Computed values

## monoclinic TaNb₂S₆H₃ (Cm)
SevenNet-0+D3(BJ) (machine-learned potential) results
mean atomic volume: 15.7 A^3/atom